First-principles data

When PtAgCu2 intermetallic (space group No. 65) is calculated with EAM (force field) (remark: doubtful: it relaxed to a cell whose proportions differ from the given one's by over 8%; without LO-TO splitting), the maximum zone-center phonon frequency (no LO-TO splitting) is 250 cm⁻¹.

When the zirconium titanium silicide ZrTiSi (space group No. 139) (ε_biax = -1.2% in the (001) plane) is calculated with HSE06 hybrid DFT, the atomic volume is 17.1 A^3/atom.